When the complex formed by substitutional Ca on the Hf site and an interstitial H atom in monoclinic HfO2 [P2_1/c] (charge 0, spin 1/2, about C1 symmetry, nucleus: H with 1 O at 0.99 Å, 1 Ca at 2.18 Å and 1 Hf at 2.43 Å, part of the defect, 2.99 Å from the atom with the most spin) is calculated with PBEsol on HSE06 geometries (remark: this charge is never the stable one), the isotropic ¹H hyperfine coupling a is -0.63 MHz, the axial ¹H hyperfine coupling b (A∥ = a + 2b) is 1.63 MHz and the net spin on the atom (in its Voronoi cell) is 0.000 electrons.